Simulation summary

r2SCAN+rVV10 predicts that a slab model of the antipolar orthorhombic Pbca HfO2 (210) surface (free-standing, 5 cation layers) (indexing cell: 10.0 × 5.2 × 5.0 Å, adsorbates: none) (remark: not checked against measurements) has a mean cation–O bond length for 2-coordinate O on the higher-vacuum-level side of 2.00 Å, an average Bader charge of O bonded to 2 cations at the surface with the higher vacuum level of -1.27 e, a mean cation–O bond length for 3-coordinate O on the higher-vacuum-level side of 2.15 Å and an average Bader charge of O bonded to 3 cations at the surface with the higher vacuum level of -1.32 e. LAK on r2SCAN geometries predicts that an O atom (bonded to 1 In, 1 Ga and 2 Zn; 3.16 Å from the defect) at interstitial H (charge -1; as a hydroxyl; nearest metals Ga at 2.6 Å, Ga at 2.6 Å, Zn at 3.1 Å, Zn at 3.1 Å and Zn at 3.2 Å) in a-InGaZnO4 cooled at a rate of 3 × 10¹² K/s (remark: such values missed their lab check; a learned potential made the glass; metals trap two of the electrons, and in HSE06 such forms are almost never as stable as charge +1; includes a lasting rearrangement of the glass) has a ¹⁷O QCC (C_Q) of 1.87 MHz. r2SCAN+rVV10//rev-vdW-DF2 gives TaF5 in C2/m (remark: not checked against measurements; has imaginary modes) a G_f at 200 °C vs. solid Ta and F2 gas at 1 bar (harmonic) of -3.158 eV per atom, a G_f at 300 °C vs. solid Ta and F2 gas at 1 bar (harmonic) of -3.094 eV per atom and a G_f at 400 °C vs. solid Ta and F2 gas at 1 bar (harmonic) of -3.032 eV per atom. rev-vdW-DF2 predicts that Ir on Pt's site beside a vacancy of S in free-standing monolayer 1T-PtS2 has a charge state with the lowest formation energy at midgap E_F of 0.00 e. r2SCAN predicts that a free-standing [0001] nanowire (d = 1.5 nm) of Os in P6_3/mmc (54 atoms per unit cell) (remark: magnetic here, unlike the bulk, perhaps spuriously) has a mean bond-length relaxation (d_relaxed − d_ideal)/d_ideal from the ideal cut of -1.2 % and a max. NW cross-sectional width (nucleus to nucleus) of 13.5 Å. r2SCAN predicts that SiO2 in P3_121 (α-quartz type, equibiaxial tensile strain in the (11-20) plane, relaxed along the plane normal) (remark: past the peak, where the crystal may have given way; past the first instability in r2SCAN) has a relative volume change at 27% biaxial strain of 30.4 %. PBE0-D3(BJ)//ωB97X-D3(BJ) predicts that the gas-phase dissociative ionization e⁻ + POCl2 → POCl⁺ + Cl + 2 e⁻ (remark: not checked against measurements) has a thermochemical onset at 0 K of 12.76 eV. r2SCAN gives Cu at the [1-100](11-24) STGB in hcp Ru (tilt axis [1-100], boundary plane (11-24)) (Ru substitutional site, 1.8 Å off the boundary plane, 1 solute/0.65 nm²) (remark: this method missed its lab check) an impurity segregation energy with respect to the substitutional position in bulk Ru (negative = attractive) of -0.22 eV. harmonic transition-state theory on RPBE//rev-vdW-DF2 predicts that the reaction AlH(CH3CH(CH3)O)* → AlH* + CH3CH(CH3)O* on Al-terminated Al3Ti(110) (remark: the saddle has no imaginary mode on a rigid slab) has a log₁₀ of the forward rate constant k_f (s⁻¹) at 200 °C of 5.9, a log₁₀ of the forward rate constant k_f (s⁻¹) at 300 °C of 7.0, a log₁₀ of the forward rate constant k_f (s⁻¹) at 400 °C of 7.8 and a base-10 logarithm of the per-site reverse rate constant in s⁻¹ at 300 °C and unit coverages of 10.4. PBEsol predicts that the band of the antisymmetric deformation of CH3 bonded to N (12 modes per cell) at the reacting site after the step N-H* + Hf(NMe2)4 → N-Hf(NMe2)3* + HNMe2 on AlN(10-10), with one NH2 on each top Al and one H on each top N (0.9 nm² cell) (remark: not checked against measurements; the product may have lower forms) has an IR intensity per cell with the field normal to the surface of 15 km/mol. optB88-vdW//rev-vdW-DF2 predicts that Mo((CH3)3CN)2(N(CH3)2)2 adsorbed on Mo(110) precovered with 4.6 CN per nm² (supercell area of 1.75 nm²) (remark: the same calculation in rev-vdW-DF2 missed its lab check on clean surfaces; the surface itself rearranges; the layer rearranges into a higher form than its reference, and a lower one may exist) has an adsorption energy E_ads (negative = bound) of -2.34 eV and a ΔΔE_ads vs. clean surface (positive = weaker binding) of 2.34 eV. r2SCAN + Landauer transport predicts that the C54 TiSi2(001) / 4 atomic planes of hcp Ru(0001) / C54 TiSi2(001) junction (listed from the bottom up, matched at 1:3:1 surface cells, strained by up to 1.4%, close-packed rows parallel, with a the shortest axis and c the longest) (remark: this method missed its lab check on sharp joins of pure metals; an idealized interface) has a resistance-area product of 2.12 fΩ m², an average probability of electron reflection of 53.5 % and a ballistic Landauer conductance per unit area of 0.2527 ×10¹⁵ S/m².